Relaxed structures from a DFT study of interstitial F at the As core of the perfect 60° dislocation in GaAs (F-43m)

They can include metastable forms and reference structures, such as a clean host or a free molecule. Learned potentials proposed many of the starting structures, and made any amorphous part.

The defect in the dipole's cell (As288FGa288, charge -1), relaxed in r2SCAN:
577
Lattice="18.9511 -19.7375 -0.8986 22.6495 19.7375 0.508 0 0 16.0337" pbc="T T T"
As 24.811 -0.423 -0.213
As 23.009 -3.697 0.018
Ga 18.34 -2.871 0.008
Ga 25.319 -2.861 0.018
Ga 23.177 -6.159 0.147
As 16.103 -3.746 0.091
As 20.644 -16.855 0.204
Ga 23.019 -16.016 0.21
As 23.186 -13.549 0.242
As 25.6 -10.251 0.247
Ga 20.926 -9.444 0.221
As 20.87 -6.983 0.162
As 27.956 -6.907 0.217
Ga 16.266 -6.191 0.214
As 30.343 -3.428 0.188
Ga 16.127 -16.045 0.253
As 16.283 -13.592 0.306
Ga 18.581 -12.739 0.257
Ga 25.541 -12.733 0.284
As 18.624 -10.281 0.256
Ga 27.95 -9.42 0.292
As 14.013 -7.068 0.349
Ga 30.301 -5.974 0.291
As 11.137 -0.65 0.348
Ga 14.069 -9.493 0.357
Ga 11.646 -3.024 0.361
As 11.783 -10.294 0.473
Ga 32.881 -2.738 0.499
Ga 9.47 -6.37 0.57
As 7.162 -7.056 0.703
As 9.467 -3.983 0.662
As 40.431 -0.436 0.653
As 33.524 -0.321 0.718
Ga 35.927 0.433 0.67
As 36.471 2.855 0.82
Ga 5.167 -2.854 0.856
Ga 34.441 7.033 0.937
Ga 1.19 0.448 1.043
Ga 32.134 3.958 0.999
As 32.129 6.35 1.048
As 5.718 -0.441 1.081
Ga 8.142 0.347 1.053
Ga 29.814 10.273 1.148
As 8.821 2.759 1.161
As 29.896 3.109 1.156
Ga 27.561 7.076 1.245
Ga 11.354 3.473 1.327
As 11.316 6.019 1.285
As 13.659 9.457 1.295
As 27.521 9.496 1.253
Ga 25.331 13.591 1.329
Ga 25.447 3.744 1.417
As 18.407 6.16 1.429
As 25.312 6.19 1.357
Ga 13.652 6.941 1.36
Ga 20.713 6.988 1.416
As 20.671 9.448 1.383
Ga 16.004 10.281 1.363
Ga 22.974 10.284 1.351
As 23.029 12.74 1.374
As 16.068 12.765 1.361
Ga 18.427 13.561 1.397
As 25.504 16.043 1.404
As 16.258 2.848 1.51
As 23.21 2.865 1.521
Ga 18.561 3.697 1.522
As 18.632 16.022 1.451
Ga 21.003 16.865 1.454
As 14.442 -0.524 1.631
Ga 16.677 0.403 1.71
As 21.353 -0.432 1.782
As 28.267 -0.352 1.786
Ga 23.612 0.426 1.754
As 19.519 -3.709 2.031
Ga 21.795 -2.871 1.996
Ga 30.279 0.883 2.032
As 26.601 -3.646 2.065
Ga 14.931 -2.923 2.075
Ga 28.953 -2.758 2.128
As 17.203 -16.886 2.248
Ga 19.534 -16.02 2.216
Ga 22.034 -12.725 2.244
As 22.088 -10.259 2.23
Ga 24.416 -9.434 2.238
As 17.42 -7.01 2.217
As 24.383 -6.962 2.169
Ga 19.698 -6.165 2.158
Ga 26.713 -6.123 2.196
As 19.707 -13.56 2.257
Ga 15.185 -12.753 2.321
As 15.209 -10.32 2.336
As 29.118 -10.31 2.313
Ga 17.484 -9.46 2.264
As 31.478 -6.88 2.323
As 12.753 -3.873 2.335
Ga 12.869 -6.288 2.367
Ga 10.638 -9.54 2.501
As 10.612 -7.139 2.542
Ga 33.857 -6.116 2.462
As 34.026 -3.638 2.507
Ga 36.459 -2.865 2.566
Ga 6.07 -6.215 2.731
Ga 8.457 -3.106 2.72
As 36.986 -0.436 2.667
Ga 39.357 0.417 2.669
As 6.157 -3.783 2.828
Ga 32.574 0.712 2.759
Ga 35.463 3.767 2.841
As 35.543 6.19 2.912
As 2.267 -0.413 3.037
As 33.17 3.071 2.969
As 9.055 -0.745 3.07
Ga 4.636 0.442 3.071
As 5.196 2.867 3.11
Ga 30.993 7.102 3.078
As 30.964 9.504 3.127
Ga 7.64 3.621 3.161
Ga 28.763 3.9 3.176
As 7.756 6.115 3.18
As 28.713 6.31 3.231
Ga 10.134 6.9 3.268
As 24.11 9.456 3.347
Ga 12.487 10.332 3.28
Ga 26.391 10.304 3.273
As 26.422 12.74 3.316
As 12.668 2.713 3.371
As 26.596 2.914 3.425
As 14.876 6.129 3.387
As 21.879 6.161 3.425
Ga 17.205 6.971 3.42
Ga 24.159 7.006 3.365
As 17.179 9.446 3.375
Ga 19.507 10.266 3.387
As 19.572 12.73 3.398
Ga 21.898 13.565 3.388
Ga 24.424 16.893 3.423
Ga 13.146 0.258 3.524
As 19.761 2.862 3.55
Ga 14.986 3.648 3.471
Ga 22.038 3.705 3.511
As 22.096 16.023 3.451
Ga 20.14 0.417 3.749
Ga 27.041 0.497 3.741
As 17.871 -0.439 3.767
As 24.813 -0.426 3.796
As 23.009 -3.698 4.03
Ga 18.336 -2.873 4.012
Ga 25.318 -2.863 4.028
As 16.1 -3.746 4.092
As 20.644 -16.856 4.212
Ga 23.017 -16.017 4.216
As 23.185 -13.551 4.246
As 25.602 -10.265 4.246
Ga 20.923 -9.445 4.231
As 20.868 -6.984 4.173
As 27.956 -6.913 4.223
Ga 16.268 -6.194 4.221
Ga 23.175 -6.159 4.157
As 30.343 -3.431 4.195
Ga 16.125 -16.041 4.265
As 16.277 -13.586 4.32
Ga 25.547 -12.754 4.273
Ga 18.577 -12.739 4.268
As 18.62 -10.281 4.267
Ga 27.949 -9.428 4.295
As 14.032 -7.115 4.328
Ga 30.3 -5.978 4.298
Ga 14.081 -9.531 4.352
Ga 11.647 -3.061 4.354
As 11.131 -0.691 4.405
As 11.795 -10.334 4.466
Ga 32.88 -2.737 4.507
Ga 9.469 -6.412 4.575
As 7.155 -7.07 4.707
As 9.474 -4.028 4.663
As 40.437 -0.436 4.663
As 33.521 -0.319 4.726
Ga 35.925 0.438 4.68
As 36.468 2.862 4.831
Ga 5.15 -2.866 4.855
Ga 34.446 7.002 4.938
Ga 8.094 0.306 5.028
Ga 32.133 3.949 5.007
As 5.681 -0.45 5.075
Ga 1.2 0.446 5.051
As 32.128 6.339 5.056
As 8.801 2.718 5.164
As 29.896 3.1 5.163
Ga 29.81 10.259 5.154
Ga 11.324 3.442 5.324
As 11.31 5.998 5.295
Ga 27.557 7.068 5.252
As 13.656 9.448 5.304
As 27.516 9.488 5.26
Ga 25.322 13.585 5.336
Ga 25.445 3.739 5.424
As 18.399 6.15 5.437
As 25.308 6.184 5.364
Ga 13.645 6.929 5.367
Ga 20.706 6.98 5.425
As 20.665 9.441 5.391
Ga 16.001 10.275 5.372
Ga 22.968 10.278 5.358
As 23.022 12.735 5.382
As 16.066 12.761 5.37
Ga 18.425 13.558 5.408
As 25.49 16.037 5.41
As 16.241 2.834 5.517
As 23.207 2.861 5.528
Ga 18.549 3.685 5.531
As 18.629 16.02 5.464
Ga 20.999 16.865 5.47
As 14.377 -0.533 5.693
Ga 16.637 0.387 5.732
As 21.348 -0.435 5.785
As 28.267 -0.357 5.794
Ga 23.609 0.422 5.758
As 19.509 -3.71 6.042
Ga 21.788 -2.875 6.006
Ga 30.279 0.877 6.045
As 26.602 -3.65 6.073
Ga 14.95 -2.928 6.089
Ga 28.953 -2.762 6.135
Ga 19.536 -16.022 6.226
As 22.089 -10.263 6.237
Ga 24.418 -9.442 6.239
As 17.413 -7.01 6.23
As 24.384 -6.968 6.174
Ga 19.693 -6.165 6.169
Ga 26.713 -6.126 6.202
As 17.205 -16.885 6.257
As 19.708 -13.562 6.265
Ga 15.18 -12.744 6.34
Ga 22.036 -12.728 6.251
As 29.117 -10.31 6.318
Ga 17.478 -9.46 6.276
As 31.477 -6.88 6.331
Ga 12.896 -6.381 6.348
As 12.814 -3.981 6.263
As 15.199 -10.309 6.362
Ga 10.646 -9.605 6.492
As 10.634 -7.219 6.514
Ga 33.856 -6.116 6.47
As 34.025 -3.637 6.515
Ga 36.457 -2.863 6.575
Ga 6.058 -6.241 6.735
Ga 8.415 -3.171 6.683
As 36.988 -0.435 6.674
Ga 39.362 0.418 6.678
As 6.119 -3.812 6.831
Ga 32.574 0.712 6.771
Ga 35.461 3.771 6.857
As 35.539 6.196 6.934
As 2.275 -0.41 7.05
As 33.169 3.072 6.981
As 8.834 -0.787 7.098
Ga 4.645 0.45 7.086
As 5.197 2.874 7.117
Ga 30.988 7.088 7.085
As 30.959 9.488 7.134
Ga 7.635 3.632 7.154
Ga 28.761 3.892 7.183
As 7.754 6.121 7.181
As 28.708 6.3 7.239
Ga 10.132 6.903 7.269
Ga 12.487 10.332 7.287
Ga 26.383 10.294 7.279
As 26.41 12.728 7.322
As 12.64 2.725 7.41
As 26.593 2.909 7.433
As 14.87 6.121 7.397
As 21.877 6.157 7.432
Ga 17.203 6.966 7.43
Ga 24.156 7.001 7.372
As 17.178 9.442 7.384
As 24.104 9.45 7.354
Ga 19.508 10.264 7.397
As 19.574 12.729 7.408
Ga 21.902 13.566 7.4
Ga 24.437 16.894 7.439
Ga 14.989 3.639 7.488
Ga 22.038 3.702 7.518
As 22.104 16.024 7.463
As 19.761 2.859 7.556
Ga 13.204 0.326 7.67
Ga 27.04 0.493 7.748
As 17.876 -0.441 7.77
As 24.812 -0.429 7.8
Ga 20.145 0.415 7.752
As 23.008 -3.703 8.035
Ga 18.331 -2.874 8.03
Ga 25.318 -2.866 8.035
As 11.086 -0.993 8.038
As 16.092 -3.75 8.113
As 20.648 -16.857 8.222
Ga 23.023 -16.019 8.233
Ga 20.924 -9.447 8.238
As 20.868 -6.987 8.18
As 27.956 -6.91 8.231
Ga 16.26 -6.198 8.234
Ga 23.176 -6.164 8.163
As 30.343 -3.43 8.203
Ga 16.125 -16.041 8.274
As 16.279 -13.587 8.33
As 23.188 -13.552 8.256
Ga 18.578 -12.74 8.276
Ga 25.548 -12.748 8.279
As 18.62 -10.282 8.275
As 25.603 -10.262 8.252
Ga 27.95 -9.424 8.301
Ga 30.301 -5.977 8.305
Ga 11.666 -3.352 8.27
Ga 14.068 -9.506 8.384
As 14.011 -7.083 8.38
As 11.783 -10.312 8.502
Ga 9.47 -6.571 8.542
As 9.469 -4.214 8.546
Ga 32.881 -2.737 8.515
As 7.135 -7.104 8.711
As 40.442 -0.435 8.673
As 33.523 -0.32 8.736
Ga 35.926 0.437 8.688
As 36.469 2.861 8.841
Ga 5.175 -2.848 8.869
Ga 32.133 3.953 9.018
Ga 34.443 7.02 8.963
As 5.698 -0.426 9.092
Ga 1.208 0.445 9.066
As 32.128 6.344 9.068
Ga 8.076 0.413 9.24
As 8.804 2.793 9.177
As 29.895 3.105 9.174
Ga 29.793 10.231 9.164
As 11.312 6.028 9.307
Ga 27.552 7.057 9.261
As 13.659 9.456 9.311
As 27.503 9.473 9.268
Ga 25.334 13.594 9.347
Ga 11.336 3.493 9.374
Ga 25.444 3.735 9.433
As 18.406 6.156 9.446
As 25.304 6.179 9.373
Ga 13.653 6.94 9.38
Ga 20.713 6.986 9.433
As 20.672 9.446 9.4
Ga 16.004 10.28 9.38
Ga 22.975 10.284 9.368
As 23.032 12.741 9.393
As 16.067 12.764 9.378
Ga 18.427 13.561 9.415
As 25.512 16.046 9.426
As 16.254 2.845 9.53
As 23.207 2.859 9.536
Ga 18.561 3.693 9.539
As 18.631 16.023 9.472
Ga 21.001 16.867 9.479
As 14.408 -0.522 9.725
Ga 16.664 0.401 9.733
As 21.355 -0.437 9.788
As 28.267 -0.355 9.802
Ga 23.613 0.421 9.764
Ga 21.791 -2.876 10.013
As 19.513 -3.712 10.05
As 26.602 -3.648 10.081
Ga 14.913 -2.941 10.094
Ga 28.953 -2.76 10.143
Ga 30.279 0.88 10.05
Ga 19.538 -16.021 10.234
As 22.09 -10.262 10.245
Ga 24.419 -9.44 10.247
As 17.415 -7.012 10.238
As 24.385 -6.967 10.183
Ga 19.694 -6.168 10.176
Ga 26.714 -6.125 10.21
As 9.878 -0.955 10.174
As 17.206 -16.885 10.265
As 19.71 -13.561 10.273
Ga 15.181 -12.744 10.349
Ga 22.038 -12.727 10.26
As 29.119 -10.294 10.328
Ga 17.48 -9.461 10.284
As 31.479 -6.874 10.339
As 15.201 -10.309 10.373
Ga 12.863 -6.293 10.399
As 12.729 -3.874 10.375
Ga 10.639 -9.552 10.536
Ga 33.858 -6.113 10.478
As 34.026 -3.635 10.524
Ga 8.655 -3.155 10.547
As 10.608 -7.153 10.575
Ga 36.458 -2.863 10.583
Ga 6.11 -6.16 10.738
As 36.988 -0.434 10.683
Ga 39.361 0.418 10.684
As 6.281 -3.708 10.808
Ga 32.573 0.712 10.779
Ga 35.461 3.771 10.866
As 35.54 6.195 10.946
As 33.169 3.072 10.99
As 2.291 -0.409 11.063
Ga 4.677 0.444 11.127
As 5.208 2.88 11.137
Ga 30.992 7.099 11.098
As 30.962 9.501 11.146
Ga 7.639 3.665 11.183
Ga 28.763 3.898 11.195
As 7.756 6.149 11.197
As 28.712 6.308 11.249
Ga 10.134 6.925 11.285
Ga 12.491 10.34 11.295
Ga 26.406 10.324 11.289
As 26.456 12.769 11.327
F 7.845 0.532 11.357
As 12.681 2.747 11.414
As 26.595 2.913 11.442
As 14.885 6.144 11.406
As 21.887 6.168 11.441
Ga 17.214 6.981 11.438
Ga 24.166 7.016 11.382
As 17.186 9.454 11.392
As 24.123 9.469 11.363
Ga 19.514 10.271 11.405
As 19.578 12.735 11.416
Ga 21.906 13.57 11.407
Ga 24.439 16.9 11.446
Ga 15.004 3.666 11.496
Ga 22.046 3.71 11.526
As 22.108 16.026 11.47
As 19.77 2.866 11.565
Ga 13.183 0.303 11.665
As 17.896 -0.435 11.771
As 24.814 -0.427 11.81
Ga 20.16 0.42 11.753
Ga 27.042 0.497 11.758
As 23.01 -3.701 12.044
Ga 18.329 -2.872 12.03
Ga 25.319 -2.864 12.044
As 16.088 -3.748 12.112
As 20.648 -16.855 12.23
Ga 23.022 -16.013 12.24
Ga 20.926 -9.446 12.246
As 20.87 -6.986 12.188
As 27.956 -6.906 12.241
Ga 16.262 -6.194 12.24
Ga 23.178 -6.163 12.172
As 30.342 -3.427 12.212
Ga 16.125 -16.041 12.281
As 16.28 -13.587 12.338
As 23.188 -13.547 12.267
Ga 18.58 -12.739 12.284
Ga 25.545 -12.737 12.294
As 18.623 -10.282 12.283
As 25.602 -10.253 12.266
Ga 27.95 -9.418 12.313
Ga 30.301 -5.974 12.315
As 11.039 -0.642 12.251
Ga 14.069 -9.497 12.388
As 14.01 -7.073 12.384
Ga 11.648 -3.007 12.419
As 11.787 -10.308 12.516
Ga 32.88 -2.736 12.524
Ga 9.462 -6.342 12.587
As 7.162 -7.042 12.721
As 9.459 -3.939 12.666
As 40.44 -0.435 12.679
As 33.522 -0.319 12.744
Ga 35.925 0.437 12.696
As 36.469 2.861 12.849
Ga 5.218 -2.855 12.859
Ga 32.133 3.955 13.027
Ga 34.443 7.023 12.972
As 5.716 -0.443 13.147
Ga 1.204 0.447 13.064
As 32.129 6.346 13.078
Ga 8.074 0.59 13.232
As 8.853 2.912 13.234
As 29.896 3.107 13.184
Ga 29.815 10.282 13.168
As 11.326 6.057 13.316
Ga 27.562 7.08 13.268
As 13.664 9.47 13.321
As 27.524 9.503 13.277
Ga 25.344 13.597 13.348
Ga 11.393 3.532 13.378
Ga 25.449 3.746 13.441
As 25.314 6.193 13.381
Ga 13.664 6.96 13.388
Ga 20.719 6.993 13.441
As 20.677 9.453 13.408
Ga 16.01 10.287 13.389
Ga 22.98 10.289 13.375
As 23.04 12.745 13.397
As 16.07 12.77 13.387
Ga 18.43 13.563 13.423
As 25.54 16.047 13.414
As 16.268 2.858 13.535
As 23.212 2.867 13.545
Ga 18.57 3.705 13.547
As 18.413 6.166 13.454
As 18.632 16.024 13.479
Ga 21.003 16.867 13.485
As 14.489 -0.51 13.679
Ga 16.712 0.419 13.743
As 21.356 -0.431 13.798
As 28.267 -0.352 13.813
Ga 23.615 0.426 13.774
Ga 21.791 -2.872 14.019
As 19.512 -3.709 14.054
As 26.602 -3.646 14.09
Ga 14.943 -2.921 14.107
Ga 30.279 0.883 14.064
Ga 19.536 -16.02 14.241
As 17.416 -7.01 14.244
As 24.385 -6.964 14.193
Ga 19.695 -6.164 14.183
Ga 26.714 -6.122 14.221
Ga 28.953 -2.758 14.153
As 17.206 -16.887 14.271
As 19.711 -13.561 14.281
Ga 22.038 -12.724 14.27
As 22.091 -10.259 14.254
As 29.119 -10.292 14.34
Ga 17.482 -9.459 14.291
Ga 24.419 -9.437 14.261
As 31.479 -6.873 14.349
Ga 15.181 -12.741 14.354
As 15.201 -10.305 14.377
Ga 12.869 -6.273 14.398
As 12.762 -3.855 14.381
Ga 10.634 -9.516 14.528
Ga 33.858 -6.112 14.487
As 34.025 -3.635 14.532
As 10.606 -7.108 14.565
Ga 36.457 -2.864 14.59
Ga 8.444 -3.084 14.736
As 36.987 -0.437 14.689
Ga 39.359 0.417 14.69
Ga 6.075 -6.213 14.758
Ga 32.574 0.712 14.788
As 6.156 -3.782 14.856
Ga 35.462 3.771 14.874
As 33.17 3.072 14.998
As 35.542 6.196 14.952
As 9.051 -0.718 15.077
As 2.269 -0.407 15.07
Ga 4.635 0.441 15.127
As 5.207 2.874 15.14
Ga 30.994 7.112 15.103
Ga 7.639 3.701 15.226
Ga 28.764 3.906 15.202
As 7.75 6.172 15.221
As 30.964 9.517 15.151
As 28.714 6.317 15.256
Ga 10.138 6.927 15.3
Ga 12.491 10.342 15.307
Ga 26.395 10.309 15.299
As 26.427 12.745 15.34
As 12.692 2.738 15.406
As 14.886 6.143 15.413
As 21.885 6.166 15.45
Ga 17.214 6.982 15.446
Ga 24.164 7.011 15.39
As 17.186 9.455 15.401
As 24.115 9.46 15.372
Ga 19.515 10.272 15.413
As 19.581 12.736 15.423
Ga 21.909 13.571 15.412
Ga 24.455 16.894 15.44
As 26.597 2.918 15.451
Ga 15.008 3.664 15.501
Ga 22.045 3.71 15.536
As 22.117 16.027 15.472
Ga 13.182 0.282 15.551
As 19.77 2.867 15.575
As 17.906 -0.433 15.789
Ga 20.166 0.423 15.771
Ga 27.04 0.5 15.767
